First-principles data

monoclinic Ag4 Cu4 O5 P1 [P2/c], dopant pair: middle / SevenNet-l3i5 (machine-learned potential) / interaction energy of the pair (negative for attraction) -0.247 eV
Y2ZnGeN4 [Pm] / DFT-LDA / calculated widest gap near the Fermi level 0.709 eV / calculated gap between filled and empty levels 0.709 eV
cubic Cr1 H6 Sc2 [Fm-3m], molybdenum dopant on a chromium site, 1 out of 4 / HSE06 hybrid DFT / calculated widest gap near the Fermi level 1.437 eV / calculated gap between filled and empty levels 1.437 eV
tetragonal As1 S1 Sc1 [P4/nmm], (100) surface plane, d_slab = 9.1 Å / r2SCAN meta-GGA / work function 5.03 eV
triclinic Al2 Ga5 In1 N4 P4 [P1] / DFT (PBEsol) (remark: doubtful: it relaxed to a cell whose proportions differ from the given one's by over 8%) / density of states within about 0.4 eV of the Fermi level 0.070 states/eV per atom / energy of mixing from In3AlN2P2 and Ga3AlN2P2 in the Cm structure 43.29 meV/atom
LaAs2 [P21/c], (010) surface, 13.7 Å film / r2SCAN+SOC (remark: doubtful: it includes the strain energy of another functional's geometry) / surface energy 0.79 J/m²
double perovskite Ba2NiMoO6 [Fm-3m] / DFT (PBEsol) / calculated band gap 0.71 eV
MgTi4InC2 [P-6m2], neutral In-on-Mg antisite, 32-atom cell, from the pure elements / TM (remark: doubtful: it includes the strain energy of another functional's geometry) / formation energy -1.09 eV
NaLi2Lu3Rh3Sb3 [Imm2] / r2SCAN meta-GGA / hole mass (harmonic mean over directions) 0.213 m_e / shear modulus (Hill average) 53.19 GPa / Young's modulus (Hill average) 136.5 GPa / energy of mixing from LiLuRhSb and NaLuRhSb in the F-43m structure 4.938 meV/atom / Poisson's ratio (Hill average) 0.284 / longitudinal speed of sound in a polycrystal 4.296 km/s
MgMoN2 [P63/mmc], Hf substituting for Mg, 1 in 8 / r2SCAN+SOC / calculated widest gap near the Fermi level 0.715 eV / calculated gap between filled and empty levels 0.000 eV
orthorhombic Cd1 S2 Zn1 [Pmm2], neutral cadmium-site vacancy (site 1 of 2), supercell size: 24 atoms / r2SCAN meta-GGA / mean outward shift of the defect site's first shell of neighbours -0.121 Å / largest shift of a host atom 0.182 Å
orthorhombic I5 K1 Rb4 [Immm], neutral iodine-site vacancy (site 1 of 3), 30-atom cell, chemical potentials of the pure elements / PET-OMat-S (machine-learned potential) / formation energy 3.21 eV
cubic C6 N6 Ni1 Pt1 [Fm-3m], neutral antisite carbon on the nitrogen sublattice, supercell size: 28 atoms / MGGAC / net spin moment of the cell 2.998 μB / largest spin moment on one atom 1.732 μB
Ca1 S2 Y1, slab model of the (110) surface, approximately 11 Å thick, {100} in cubic notation, with strontium replacing the outermost calcium / SOGGA (remark: doubtful) / work function 1.84 eV
orthorhombic Cd1 Mg1 S2 [Pmc21], (010) surface plane, d_slab = 21.1 Å / LDA (VWN) (remark: doubtful: it includes the strain energy of another functional's geometry) / surface energy 0.50 J/m²
Ta [Im-3m], Y substituting for Ta, 1 in 32 / SOGGA / substitution energy 1.85 eV
MgZrIrAl [F-43m], Ta substituting for Zr, 1 in 8 / r2SCAN meta-GGA (remark: doubtful: the moment doesn't fit the electron count, so bands are partly filled on this k-mesh) / net spin moment of the cell 0.778 μB / largest spin moment on one atom 0.058 μB
rhombohedral Ag1 Co2 Cu1 [R3m], (11-20) surface plane, d_slab = 7.8 Å / TM / work function 4.33 eV
orthorhombic Au1 Ca1 Sr2 [Pnma] / PET-OMAD-S (machine-learned potential) / formation energy -0.42 eV per atom
α′-gallium sesquisulfide [Cc], hafnium dopant on a gallium site (site 2 of 2), 1 out of 12 / r2SCAN meta-GGA / substitution energy -0.37 eV
rhombohedral Au1 Pd8 Sn6 [R-3], (0001) surface plane, d_slab = 10.9 Å / HSE12s (remark: doubtful: it includes the strain energy of another functional's geometry) / surface energy 0.70 J/m²
tetragonal Co1 Pt2 Zr1 [I4/mmm], (100) surface plane, d_slab = 3.9 Å / DFT (PBEsol) / magnetic moment 0.29 μB per atom
rhombohedral Fe1 Nb3 Zr2 [R-3m] / PET-OMat-S (machine-learned potential) / formation energy -0.05 eV per atom
chromium selenide bromide (CrSeBr), isolated sheet / HSE06 hybrid DFT / lattice constant a 3.616 Å / lattice constant b 5.036 Å / height between the outermost atoms 5.680 Å
cubic F6 K2 Na1 Rh1 [Fm-3m], ruthenium dopant on a rhodium site, 1 out of 4 / r2SCAN meta-GGA / lattice constant a 8.340 Å / mean distance from the doped site to its 6 nearest neighbours 1.991 Å / change in volume per atom 0.306 %
cubic N4 Nb1 Ti3 [Pm-3m], tantalum dopant on a niobium site, 1 out of 4 / r2SCAN-L / density of states within about 0.4 eV of the Fermi level 0.461 states/eV per atom
rhombohedral Al5 Ni1 Ti1 [R3m], tantalum dopant on a titanium site, 1 out of 4 / DFT (PBEsol) / substitution energy 0.23 eV
Hf2Mo2C3 [C2/m] / HSE12s / density of states within about 0.2 eV of the Fermi level 0.344 states/eV per atom
monoclinic Ag1 Au1 K2 S2 [C2/m], (010) surface plane, d_slab = 12.6 Å / HISS / calculated band gap 3.42 eV
monoclinic Ir2 Ni8 Zn1 [C2/m], (100) surface plane, d_slab = 12.2 Å / HISS (remark: doubtful: it includes the strain energy of another functional's geometry) / surface energy -0.82 J/m²
tetragonal Ni3 Pd8 Pt1 Tl4 [I4/mmm] / r2SCAN meta-GGA / volume 16.0 Å³ per atom
tetragonal Ag7 Al1 [I4/mmm], (100) surface plane, d_slab = 8.1 Å / DFT (PBEsol) / calculated band gap 0.00 eV